DFT results

| formula | symmetry | theory | result |
|---|---|---|---|
| Ac<sub>2</sub>FeAlO<sub>6</sub> | Fm-3m | r2SCAN+U | mean linear thermal expansion at 300 K in the full quasi-harmonic approximation by r2SCAN+U 12.3 10⁻⁶/K; share of the positive part of the expansion at 300 K that modes with a negative Grüneisen parameter cancel, by r2SCAN+U 0.0 % |
| Li<sub>2</sub>MnTeO<sub>6</sub> | P-31c | r2SCAN+U, fully quasi-harmonic | mean linear thermal expansion at 300 K in the full quasi-harmonic approximation by r2SCAN+U 12.9 10⁻⁶/K |
| NiMo2O7 | R-3 | r2SCAN+U, fully quasi-harmonic | mean linear thermal expansion at 300 K in the full quasi-harmonic approximation by r2SCAN+U 12.2 10⁻⁶/K |
| alpha-manganous sulfate | - | r2SCAN+U, fully quasi-harmonic | mean linear thermal expansion at 300 K in the full quasi-harmonic approximation by r2SCAN+U 11.7 10⁻⁶/K |